Calculated properties

3R-tungsten disulfide in R3m, rhombohedral / DFT (r2SCAN) / calculated smallest direct gap 2.061 eV [experiment: smallest direct gap 2.06 eV (3R, 77 K, A exciton transition energy, exciton binding not added)]
Ga2AlAs2Sb in P3m1 / M06-SX / calculated band gap 0.4 eV
In<sub>5</sub>AsSb<sub>4</sub> in I-4, tetragonal / SevenNet-0+D3(BJ) (machine-learned potential) (remark: without LO-TO splitting) / top optical phonon 191 cm⁻¹
AlBaSiF in P4/nmm, tetragonal / PET-MAD-S 1.6 (machine-learned potential) / bulk modulus 52 GPa